When RbBrF2 (R-3m, no. 166) is calculated with GGA-PBEsol (remark: without LO-TO splitting), the maximum zone-center phonon frequency (no LO-TO splitting) is 457 cm⁻¹. We ran vdW-DF on a substitutional molybdenum impurity at the tin site (Mo(Sn)) in SnIr (P-3m1, no. 164) (on 1 of 18 sublattice sites) and found that its density of electronic states g(E) within roughly 0.4 eV on either side of the Fermi level is 0.429 states/eV per atom.